[r²SCAN] RuCoNiAl₃ [P3m1, trigonal]: calculated band gap Eg = 0.00 eV